Within r²SCAN with semicore states, a Zn atom (bonded to 4 O at 1.93 to 2.19 Å) in a-InGaZnO (In:Ga:Zn = 1:3:6) (defect-free, quenched sample 5) (remark: such values missed their lab check; a learned potential made the glass) is found to have a quadrupole coupling C_Q of ⁶⁷Zn of 26.0 MHz.

A Zn atom (bonded to 4 O; 2.99 Å from the defect) at an O vacancy holding two H (charge +2; as one H on metal and a hydroxyl; the missing O was bonded to 2 In and 2 Zn; nearest metals In at 2.1 Å, Zn at 2.1 Å, Zn at 2.4 Å, In at 2.8 Å and Zn at 3.0 Å) in a-InZnO (In:Zn = 1:2) was studied in HSE06 on r²SCAN geometries (remark: such values missed their lab check; a learned potential made the glass), where its quadrupole coupling C_Q of ⁶⁷Zn equals 31.2 MHz.

A Zn atom (bonded to 4 O; to 5 O without the defect; 2.16 Å from the defect) at an O vacancy (charge 0; the missing O was bonded to 1 Ga and 3 Zn; nearest metals Zn at 1.5 Å, Ga at 1.7 Å, Zn at 2.2 Å, Zn at 2.2 Å and Zn at 3.3 Å) in a-GaZnO (Ga:Zn = 1:2) was studied in LAK on r²SCAN geometries (remark: such values missed their lab check; a learned potential made the glass), where its quadrupole coupling C_Q of ⁶⁷Zn equals 24.7 MHz.

A Zn atom (bonded to 4 O; 3.97 Å from the defect) at an O vacancy holding two H (charge +2; as one H on metal and a hydroxyl; the missing O was bonded to 2 Ga and 1 Zn; nearest metals Ga at 1.8 Å, Ga at 2.1 Å, Zn at 2.5 Å, Ga at 2.9 Å and Ga at 3.1 Å) in a-GaZnO (Ga:Zn = 5:1) was studied in HSE06 on r²SCAN geometries (remark: such values missed their lab check; a learned potential made the glass; the sign means little, as η is near 1), where its quadrupole coupling C_Q of ⁶⁷Zn equals -29.4 MHz.